compound	space group	functional	alloy formation enthalpy from the R-3m parent compounds Zn2Ga3AlO8 and Mg2Ga3AlO8 [meV per atom]
ordered Mg0.5Zn0.5Ga1.5Al0.5O4	No. 160	PBEsol	-1.718